Computed values

compound & system & method & length of the shortest O–Si bond at the defect center [Å] & net spin magnetic moment [Bohr magnetons] \\
\hline
α-quartz O$_{2}$Si & Sn$_\text{Si}$–O$_\text{i}$, q = -2, point group C1 & r²SCAN & 1.792 & 0 \\